Computed values

According to DFT-r2SCAN, Pt5Zr2Sc2U (Cmcm) has a ΔHf of -1.15 eV/atom.